Simulation summary

| compound | symmetry | system | theory | remark | result |
|---|---|---|---|---|---|
| a free-standing (001) film of 3 cation layers cut from brookite (Pbca) TiO2 | - | indexed on a 9.2 × 5.4 × 5.1 Å cell, bare | r²SCAN+rVV10 | this method missed its lab check; it may have no barrier to the lower form; only metastable | percentage change from bulk in the separation of cation layers 1 and 2 (labelled from the surface inwards, mean of upper and lower faces) -0.7 % |
| Ti atom inserted into amorphous WN | - | largest-void insertion with ionic relaxation, mean of the per-site values | DFT-r2SCAN | a learned potential made the glass | net Bader charge on Ti at the saddle point of the lowest-barrier jump 1.71 e; volume of the Bader basin of Ti at the easiest hop's saddle 8.9 Å3; magnetic moment of Ti at the saddle point of the lowest-barrier hop 0.0 Bohr magnetons; distance from Ti to its nearest atom at the easiest hop's saddle 1.95 Å |
| cubic ScRu3C | Pm-3m, cubic | - | DFT-PBEsol | not checked against measurements | EPC constant λ 0.265; transport electron-phonon coupling constant λ_tr 0.262; ω_ln (log-averaged phonon frequency) 21.0 meV |
| SiH3OC(CH3)(CHC(CH3)(O))* → acac* + SiH3* on the Si-terminated PtSi(011) surface (b < a < c) | - | acac: acetylacetonate | harmonic transition-state theory on RPBE//rev-vdW-DF2 | a lower, chelated state may have been missed; the saddle is mainly another motion than the bond's breaking | log10 k_f(200 °C) in s⁻¹ 3.3; log10 k_f(300 °C) in s⁻¹ 5.0; log10 k_f(400 °C) in s⁻¹ 6.2 |
| InGaZnO4 | P2/m | Ga on Zn's site, Ga and Zn ordered in rows, charge +1, atom: O with 3 Ga at 1.90 to 1.95 Å and 1 Zn at 2.42 Å, 1.9 Å from the defect | r²SCAN ΔSCF | such values missed their lab check | oxygen 1s core-electron binding energy minus its value at the same site in the defect-free lattice 0.80 eV; O 1s BE shift referenced to the mean over O sites in the pristine host 1.07 eV; initial-state O 1s binding-energy shift with respect to the corresponding site in the pristine crystal 0.79 eV; final-state term of the O 1s CLS (referenced to the equivalent site in the defect-free bulk) 0.01 eV |
| the gas-phase reaction Y(nPr)3 → Y(nPr)2 + nPr | - | - | ωB97M(2)//PBE0-D3(BJ) | not checked against measurements | BDE_298 278.4 kJ mol⁻¹ |
| clean 2×1-reconstructed Si(001) surface with one P impurity just beneath the reaction site | - | reaction SiH2Cl2(g) → SiHCl2* + H* (dissociative adsorption) at the two atoms of one dimer (bare Si and bare Si), 2.36 nm² surface cell | transition-state theory on rev-vdW-DF2//r²SCAN+rVV10 | r2SCAN+rVV10 missed its lab check on barriers | log k (base 10, s⁻¹) referenced to the adsorbed state, T = 800 °C 10.7; log k (base 10, s⁻¹) referenced to the adsorbed state, T = 1000 °C 10.9 |
| amorphous In-Ga-Zn-O (In:Ga:Zn = 2:1:2) | - | O atom (neighbours Ga at 1.81 Å (which has 5 O), Ga at 1.83 Å (3 O), Zn at 2.04 Å (5 O); 2.73 Å from the defect) at an O vacancy (charge +1; the missing O was bonded to 1 In and 2 Ga; nearest metals Ga at 1.6 Å, Ga at 2.0 Å, In at 2.5 Å, Zn at 3.4 Å and Zn at 3.5 Å) | LAK on r²SCAN geometries | a learned potential made the glass; the structure isn't a minimum in HSE06; it may ionize in a larger cell; this form is never the stable one in HSE06 | s-orbital spin population in the atom's PAW sphere 0.006 electrons; on-site p spin magnetisation within the PAW radius 0.054 electrons |
| hydroxylated m-ZrO2(-111) with 4.5 bridging OH/nm² | - | reaction O-H* + Ru(PhEt)(Et-chd) → O-Ru(Et-chd)(PhEt·H)* (Ru(PhEt)(Et-chd) = (1-ethyl-1,4-cyclohexadiene)(ethylbenzene)ruthenium), 1.33 nm² supercell | r²SCAN+rVV10 | - | partial charge of the reacting O atom at the transition state from Bader analysis -1.25 e; partial charge of the reacting H atom at the transition state from Bader analysis 0.36 e; partial charge of the reacting Ru atom at the transition state from Bader analysis 0.85 e; partial charge of the reacting C atom at the transition state from Bader analysis -0.24 e |
| Si-doped wurtzite Al0.75Sc0.25N with Si on 6.25% of cation sites and charge-compensating vacancies on 2.08% of cation sites | - | (0001)-oriented film at -3% biaxial strain, single Al32Sc12Si3N48 special quasirandom structure | r²SCAN+rVV10 | this method missed its lab check | basal-plane high-frequency permittivity ε_∞,11, 3 ∥ c 4.78; ε∞ (E ∥ c) 5.02 |
| the gas-phase dissociative ionization e⁻ + MoCl → Mo⁺ + Cl + 2 e⁻ | - | - | B2GP-PLYP-D3(BJ)//ωB97X-D3(BJ) | not checked against measurements | thermodynamic threshold (T = 0 K) 10.81 eV |
| a regular O atom near the interface of amorphous HfO2 on amorphous InGaZnO4 | - | 5.7 Å into the amorphous HfO2 from interface 1, total charge +1, reaction: O-H → H on another O, sought towards the channel's middle | DFT-r2SCAN | one path at one site in one model; an end point may not be fully relaxed; only H's modes are counted; not checked against measurements | ΔZPE of the forward barrier for H -0.147 eV; zero-point energy contribution to the forward reaction barrier for deuterium -0.104 eV; zero-point energy correction to the reverse barrier for hydrogen -0.137 eV; change in reverse barrier height due to zero-point energy, D case -0.097 eV; ΔE_ZPE (reaction, H) -0.010 eV; zero-point energy contribution to ΔE of reaction, with deuterium -0.007 eV |
| a free-standing (001) film of 6 cation layers cut from antipolar orthorhombic (Pbca) Hf0.5Zr0.5O2 | - | indexed on a 10.0 × 5.2 × 5.1 Å cell, Hf and Zr in alternate planes, with 2 H2O taken up on each face per 53 Å² cell | one-shot HSE06 on r²SCAN+rVV10 orbitals and geometries | not checked against measurements | E_form from bulk monoclinic P21/c and free molecular H2O at 0 K 173.3 meV per cation; energy of the parent bulk crystal relative to the bulk monoclinic (P21/c) phase 55.1 meV per cation |
| aqueous cleavage of the Ge-Ge bond of GeH2(GeH3)-GeH3 (a cluster model of germanium) by two HF | - | reactants plus 3 explicit H2O, preformed etchant complex conc. 1 M, direct non-adduct route | ωB97M-V/C-PCM//B3LYP-D4 | this method missed its lab check | relative Gibbs energy of the pre-reactive complex (25 °C, separated reactants as zero) 50.8 kJ mol⁻¹; Gibbs free energy of the transition state (Ge–F formation, Ge–Ge cleavage and 5 H transfers) relative to the separated reactants at 25 °C 179.9 kJ mol⁻¹; Gibbs free energy of the product complex relative to the separated reactants at 25 °C 54.6 kJ mol⁻¹ |
| P on the Si site at the (103)[010] symmetric tilt grain boundary in C11b WSi2 | - | areal solute density 1/1.00 nm⁻² | DFT-r2SCAN | not checked against measurements | lowest segregation energy, referenced to a substitutional site in bulk WSi2 (negative values favour segregation) -0.18 eV |
| tetragonal polymorph of ZrO2 (P42/nmc) with 6.25% of its cation sites taken by Y and 6.25% by Nb | - | 0% biaxial strain relative to the polar phase's (001) plane, lowest-energy orientation for this phase, one Zr28Y2Nb2O64 SQS cell | HSE06 on r²SCAN+rVV10 geometries | not checked against measurements | computed band gap E_g (counting any defect levels) 4.9 eV |
| amorphous SiO2 surface with a coverage of 4.1 OH/nm² | - | etch step (*O)2SiF2 + CHF3(g) → (*O)SiF3 + *OCHF2 (CHF3 breaking the Si-O back bond; once the site has reacted with 1 HF), central Si with r(Si–F) = 1.57, 1.58 Å and r(Si–O) = 1.60, 1.61 Å before reaction, scissile bond 1.61 Å, A_cell = 1.45 nm² | rev-vdW-DF2//r²SCAN+rVV10 | r2SCAN+rVV10 missed its lab check on barriers; one patch of a glass that a learned potential made; one site of one small amorphous model; the saddle may be that of another motion; the surface is metastable, as it has a lower form | intrinsic activation barrier (referenced to the adsorbed reactants) 2.28 eV; E(TS) − E(separated reactants) 1.94 eV; reverse barrier 2.28 eV; largest energy rise from any state to a later one on the reaction profile (overall barrier) 2.28 eV |
| Bi_5 on H-terminated Si(100)-(2×1), one H per dimer atom | - | minimum-energy configuration found, non-reacted with the surface | DFT-PBEsol | the same calculation in r2SCAN+rVV10 missed its lab check; rests on an intact structure that is metastable against reacting with the surface | energy per atom to break the cluster up completely into isolated adatoms on the surface 1.90 eV; E_(N−1) + E_1 − E_N (adsorbed clusters and isolated adatom) 1.42 eV; fragmentation energy into adsorbed clusters of 3 and 2 atoms 2.38 eV |
| a free-standing (100) film of 8 cation layers cut from rock salt (Fm-3m) MgO | - | 2×2 cell, with 2 × (O replaced by NH) on each face per 35 Å² cell | r²SCAN+rVV10 | not checked against measurements; sensitive to the arrangement of H; the k-mesh can miss a band edge | χ (bulk CBM, two-surface average) -0.54 eV |
| gas-phase InF2I fragmenting into InF2 and atomic iodine | - | - | CCSD(T)//ωB97X-D3(BJ) | not checked against measurements | bond dissociation energy at 0 K 2.59 eV |
| AlBr3 on the (111) surface of molybdenum | - | - | detailed balance with unit sticking on optB88-vdW//rev-vdW-DF2 | the same calculation in rev-vdW-DF2 missed its lab check on binding energies; some starts fell apart, so it may be short-lived | log10 of the desorption rate constant in s⁻¹ at 200 °C -25.9; log10 of the desorption rate constant in s⁻¹ at 300 °C -18.5; log10 of the desorption rate constant in s⁻¹ at 400 °C -13.3 |
| amorphous Al2O3 with a surface OH density of 7.2 nm⁻² | - | C atom (bonded to H and 2 O) of intact adsorbed HCOOH, coverage 0.90 × 10¹⁴ cm⁻² | r²SCAN on r²SCAN+rVV10 geometries | one small patch, and a learned potential made the glass; the surface is metastable, as it has a lower form; at best metastable, as a reacted form is lower; less sure, as electrons probably drifted into a level that the hole pulls down | Bader charge of C with the core hole (hole charge included) 0.53 e; Bader electrons gained by the adsorbate upon core-hole creation (overestimates the charge transfer) 0.42 |
| C6H6 adlayer on Si-terminated C54-TiSi2(111) | - | surface cell area 1.82 nm² | RPBE//rev-vdW-DF2 | not checked against measurements | mean adsorption energy per adsorbate at 0.6 per nm² (negative values mean binding) 0.22 eV; mean adsorption energy per adsorbate at 1.1 per nm² (negative values mean binding) 0.23 eV; mean adsorption energy per adsorbate at 1.7 per nm² (negative values mean binding) 0.25 eV; mean adsorption energy per adsorbate at 2.2 per nm² (negative values mean binding) 0.27 eV; mean adsorption energy per adsorbate at 3.3 per nm² (negative values mean binding) 0.53 eV |
| hydroxylated (-111)-oriented monoclinic HfO2 surface with 2.3 × 10¹⁴ terminal and 2.3 × 10¹⁴ bridging OH per cm² | - | band of the antisymmetric C-H stretch of CH3 bonded to Si (mixed with the antisymmetric C-H stretch of CH3 bonded to N; 5 modes per cell) at the reacting site after the step O-H* + SiMe2(NMe2)2 → O-SiMe2(NMe2)* + HNMe2, cell area 1.3 nm² | DFT-PBEsol | such values missed their lab check in r2SCAN+rVV10; the product may have lower forms | intensity-weighted average harmonic wavenumber 3019 cm⁻¹ |
| cubic Pt (platinum) | Fm-3m, cubic | interstitial chlorine diffusion | DFT-r2SCAN | not checked against measurements; run without spin, though r2SCAN would give the crystal moments; the small cell strains the interstitial, raising its energy; the small cell strains the saddle, raising its energy | migration energy for three-dimensional diffusion excluding zero-point energy 1.01 eV; 3D migration energy barrier E_m with zero-point correction 0.98 eV |
| gaseous Ru(CO)2(PMe3) | - | name: dicarbonyl(trimethylphosphine)ruthenium | ωB97M-V//ωB97X-D3(BJ) | - | E_el(S = 1) − E_el(S = 0) 0.38 eV |
| cubic PtAl | P213, cubic | free-standing [110] nanowire (d = 0.46 nm), 8-atom Al4Pt4 repeat unit, axial transport at 300 K | PBEsol on rescaled r²SCAN geometries | not checked against measurements; partly reconstructed from the ideal cut | ballistic conductance G with a rigid -0.2 eV shift of the Fermi level 2.63 G₀; ballistic conductance G with a rigid -0.1 eV shift of the Fermi level 0.413 G₀; ballistic conductance G with a rigid +0.1 eV shift of the Fermi level 0.468 G₀; ballistic conductance G with a rigid +0.2 eV shift of the Fermi level 1.87 G₀ |
| O in place of one Ir atom 4.4 Å below the Ir(111) surface | - | O relaxes off the site | r²SCAN+rVV10 on rescaled rev-vdW-DF2 geometries | the same calculation in rev-vdW-DF2 missed its lab check on pure metals | E_sub (O from H2O(g) − H2(g), Ir to Ir(s)) 4.23 eV |
| orthorhombic HfVP | Pnma, orthorhombic | structure optimized with r2SCAN, axes chosen so that c > a > b | DFT-PBEsol | - | mean Fermi velocity v_F 3.23 ×10⁵ m/s |
| clean Co(0001) | - | Mo atom (bonded to 5 Cl, and to 4 Co of the surface) of intact adsorbed MoCl5, coverage 1.19 × 10¹⁴ cm⁻² | PBEsol ΔSCF on r²SCAN+rVV10 geometries | its lab check passed, but had no case like this; its calibration, in a metal, may not carry over; at best metastable, as a reacted form is lower; about the mean of a spin-split line; may include a change of magnetic state; less sure for a transition metal in a compound | Mo 3d5/2 core-level binding energy (CLBE, Fermi-level reference, aligned to one measured peak) 228.37 eV |
| amorphous In-Ga-O with In:Ga = 2:1 | - | In atom (bonded to 6 O at 2.12 to 2.28 Å) (the lower in coupling of 2 such), melt-quench model no. 1, without defects | HSE06 on r²SCAN geometries | such values missed their lab check, which had only other elements; a learned potential made the glass; the sign means little, as η is near 1 | ¹¹⁵In nuclear quadrupole coupling constant (C_Q) -66 MHz |
| gas-phase reaction NH3 + SiCl(OSiH3)3 → HCl + Si(NH2)(OSiH3)3 | - | second reactant: a molecular model of a chloride; surface modeled: silica | transition-state theory with Eckart tunneling on ωB97M-V//ωB97X-D3(BJ) | not checked against measurements | log10 per-collision reaction probability (HPL, 100 °C) -11.2; log10 per-collision reaction probability (HPL, 200 °C) -10.1; log10 per-collision reaction probability (HPL, 300 °C) -9.3; log10 per-collision reaction probability (HPL, 400 °C) -8.7 |